First-principles data

At the r²SCAN level, Pt2YSr in Pmn21 shows a reflectance trough wavelength of 510 nm and a reflectivity at the bottom of the spectral dip of 42 %.